DFT results

When a W atom occupying a Ta lattice site in HfSeTa (space group P4/nmm, no. 129) (1 in 8) is calculated with r²SCAN+D3(BJ), the density of states within about 0.4 eV of the Fermi level is 0.479 states/eV per atom.
When a Cd atom occupying an Al lattice site in Al$_3$RuSc$_2$ (space group P6$_3$/mmc, no. 194) (16.7% Cd) is calculated with SG4 (remark: doubtful: the average over energy may be far from the value at the Fermi level itself, and can even change the other way), the density of states within about 0.4 eV of the Fermi level is 0.663 states/eV per atom.
We ran PBEsol on a neutral Co-on-Fe antisite defect (site 1 of 6) in CoFe$_{14}$Ni (space group Cmmm, no. 65) (32-atom cell) and found that its density of states within about 0.4 eV of the Fermi level is 0.933 states/eV per atom, its spin polarisation near the Fermi level is 3.37 %, its net spin moment of the cell is 69.89 μB and its largest spin moment on one atom is 2.568 μB.
When Mo$_2$NbS$_{10}$Ta$_2$ (space group Cm, no. 8) is calculated with rVV10, the density of states within about 0.4 eV of the Fermi level is 0.449 states/eV per atom.
We ran r2SCAN on a W atom occupying a Ti lattice site in AlCoCuTi (space group F$\bar{4}$3m, no. 216) (1 in 8) and found that its density of states within about 0.4 eV of the Fermi level is 0.686 states/eV per atom.
When a Bi atom occupying a Sb lattice site in BaLaSb (space group I4/mmm, no. 139) (1 in 10) is calculated with HSE06, the density of states within about 0.4 eV of the Fermi level is 0.887 states/eV per atom.
When a C atom occupying an O lattice site in corundum-type vanadium sesquioxide (1 in 24) is calculated with r²SCAN+D3(BJ), the density of states within about 0.4 eV of the Fermi level is 0.458 states/eV per atom, the spin polarisation near the Fermi level is 97.57 %, the net spin moment of the cell is 30 μB and the largest spin moment on one atom is 1.661 μB.
When a Te atom occupying a Se lattice site (next to 1 Hf and 2 Ta) in Hf$_2$Se$_8$TaTi (space group C2/m, no. 12) (1 in 24) is calculated with r²SCAN+D3(BJ), the density of states within about 0.4 eV of the Fermi level is 0.351 states/eV per atom.
When SnZr$_3$ (space group Pm$\bar{3}$m, no. 221) is calculated with r2SCAN, the density of states within about 0.4 eV of the Fermi level is 1.130 states/eV per atom, the shear modulus (Hill average) is 42.01 GPa, the Young's modulus (Hill average) is 111.2 GPa, the elastic constant C11 is 127.5 GPa, the elastic constant C12 is 93.84 GPa and the elastic constant C44 is 76.10 GPa.
We ran r2SCAN on a neutral Zr-site vacancy in N$_5$TiZr$_4$ (space group I4/m, no. 87) (30-atom cell) and found that its density of states within about 0.4 eV of the Fermi level is 0.271 states/eV per atom.
When Pt$_2$S$_2$Se$_4$Ti (space group P$\bar{3}$m1, no. 164) is calculated with vdW-DF-C09, the density of states within about 0.4 eV of the Fermi level is 0.296 states/eV per atom.
When Ca2RhIn3 (space group R-3m) is calculated with vdW-DF-C09, the density of states within about 0.4 eV of the Fermi level is 0.541 states/eV per atom.
When AlMgZn (space group P$\bar{6}$2m, no. 189) is calculated with HSE06, the density of states within about 0.4 eV of the Fermi level is 0.294 states/eV per atom.
We ran HSE06 on IrAg2Zn8 (space group Immm) and found that its density of states within about 0.4 eV of the Fermi level is 0.212 states/eV per atom.
We ran PBEsol on a Ca atom occupying a Sr lattice site in AgAuSr (space group Pnma, no. 62) (1 in 8) and found that its density of states within about 0.4 eV of the Fermi level is 0.346 states/eV per atom.
When a neutral Ru-on-Rh antisite defect in Pt$_6$RhRu (space group P4/mmm, no. 123) (32-atom cell) is calculated with PBEsol, the density of states within about 0.4 eV of the Fermi level is 1.454 states/eV per atom.
We ran r2SCAN on BaRuIrO6 (space group P312) and found that its density of states within about 0.4 eV of the Fermi level is 0.425 states/eV per atom, its spin polarisation near the Fermi level is -18.26 % and its largest spin moment on one atom is 0.441 μB.
We ran BLYP on Pd substituting for Cu in Pt2CuZn (space group P4/mmm) (1 in 8) and found that its density of states within about 0.4 eV of the Fermi level is 0.556 states/eV per atom.
When a Nb atom occupying a Ta lattice site in Si$_2$TaZr$_3$ (space group Fmm2, no. 42) (1 in 6) is calculated with HSE06, the density of states within about 0.4 eV of the Fermi level is 0.350 states/eV per atom.
When CuAl7 (space group Cm) is calculated with LDA, the density of states within about 0.4 eV of the Fermi level is 0.342 states/eV per atom.
When a Zn atom occupying a Cu lattice site (next to 2 Co, 6 Cu and 4 Ni) in CoCu$_2$Ni (space group P2/m, no. 10) (25% Zn) is calculated with HSE06, the density of states within about 0.4 eV of the Fermi level is 0.212 states/eV per atom, the spin polarisation near the Fermi level is 6.30 %, the net spin moment of the cell is 5.328 μB and the largest spin moment on one atom is 2.119 μB.
We ran AM05 on V substituting for Zr in AlB2-type ZrB2 (space group P6/mmm) (1 in 8) and found that its density of states within about 0.4 eV of the Fermi level is 0.182 states/eV per atom.
When a Na atom occupying an Al lattice site in purple gold (AuAl$_2$) (12.5% Na) is calculated with PBEsol+D3(BJ), the density of states within about 0.4 eV of the Fermi level is 0.329 states/eV per atom.
When ScPt2Sn (space group P63/mmc) is calculated with OFR2, the density of states within about 0.4 eV of the Fermi level is 0.414 states/eV per atom.
When the point defect Iᵢ⁰ in TiBr₂I (space group #38) (32 atoms/cell) is calculated with rVV10, the density of states within about 0.4 eV of the Fermi level is 0.698 states/eV per atom.
When a neutral W-site vacancy (next to 6 Te) in S$_5$Te$_3$V$_2$W$_2$ (space group P3m1, no. 156) (36-atom cell) is calculated with SOGGA11 (remark: doubtful), the density of states within about 0.4 eV of the Fermi level is 0.500 states/eV per atom, the spin polarisation near the Fermi level is -2.11 %, the net spin moment of the cell is 0.335 μB and the largest spin moment on one atom is 0.745 μB.
We ran PBEsol on Pd$_6$Si$_4$Zr (space group P$\bar{6}$m2, no. 187) and found that its density of states within about 0.4 eV of the Fermi level is 0.402 states/eV per atom.
We ran OFR2 on a neutral Pt vacancy (site 1 of 4) in Pt4SSe5Te2 (space group P1) (24-atom cell) and found that its density of states within about 0.4 eV of the Fermi level is 0.316 states/eV per atom.
When WMo2CrN4 (space group P-6m2) is calculated with optB88-vdW, the density of states within about 0.4 eV of the Fermi level is 0.554 states/eV per atom.
When an I atom occupying a Se lattice site (site 1 of 4) in S$_2$Se$_4$Sn$_2$Ti (space group Cm, no. 8) (1 in 12) is calculated with rVV10, the density of states within about 0.4 eV of the Fermi level is 0.277 states/eV per atom.
We ran PBEsol on Co$_{16}$Ga$_{15}$Ni (space group Fm$\bar{3}$m, no. 225) and found that its density of states within about 0.4 eV of the Fermi level is 0.660 states/eV per atom.
We ran PBEsol on a Pd atom occupying an Au lattice site in Au$_2$BaGa$_2$ (space group I4/mmm, no. 139) (1 in 10) and found that its density of states within about 0.4 eV of the Fermi level is 0.531 states/eV per atom.